First-principles data

SiH2I2 adsorption on Si(100)-2×1 with a single Cl on each atom of every dimer (coverage 0.85 per nm², reacted: split into SiH2ClI (with Cl from the surface, unbound) and I (on Si), 1 I-Si bond opened) was studied in ωB97M-V//r2SCAN+rVV10 (remark: not checked against measurements; other products may be lower), where its reactive chemisorption energy, gas-phase reference (negative = exothermic) equals -0.56 eV.